Calculated properties

Task: estimate the RPBE on rescaled rev-vdW-DF2 geometries result for a single C-for-Si substitution in the terminating Co/Si plane of CoSi₂(110) (C relaxes off the site) (remark: the same calculation in rev-vdW-DF2 missed its lab check on pure metals).
Answer: substitution energy E_subst with CH₄ gas minus 2 H₂ as the C source and solid Si as the Si sink 3.64 eV and impurity segregation energy, E(this site) − E(same site type 3.8 Å deep) -0.45 eV